| Crystal | Method | Heat of formation [eV atom⁻¹] |
|---|---|---|
| τ-Co20Al3B6 | PBEsol | -0.33 |